Simulation summary

TiSe2 in P42/nmc by GFN1-xTB (tight binding) (remark: doubtful) -> density of states within about 0.2 eV of the Fermi level 1.918 states/eV per atom
PbB2CGe in Ima2, at 6 GPa by revPBE (remark: doubtful) -> density of states within about 0.2 eV of the Fermi level 0.152 states/eV per atom
BaSrRu2O6 in Fm-3m by DFT (PBEsol) -> density of states within about 0.2 eV of the Fermi level 0.564 states/eV per atom, spin polarisation near the Fermi level 8.43 %, largest spin moment on one atom 0.999 μB
YVCoAu in Amm2, at 5 GPa by DFT (PBE) -> density of states within about 0.2 eV of the Fermi level 0.702 states/eV per atom, mean Fermi velocity 2.267 10⁵ m/s